Simulation summary

Crystal; Space group; System; Method; Result
monoclinic Ga2B3N5; Cm; ε_biax = -0.75% in the (010) plane; GW (G0W0@r2SCAN); calculated minimum direct band gap 5.266 eV
trigonal Nb2CoNi2Si4; P3m1; -; HSE06; calculated band gap 0.00 eV
rhombohedral ordered Mg0.25Zn0.75S0.75Te0.25; R3m; -; PBEsol; calculated band gap 0.00 eV
Y3Rh2ZnIn3; P-62m; -; LDA; electronic DOS in a window of about ±0.2 eV centered on the Fermi energy 0.641 states/eV per atom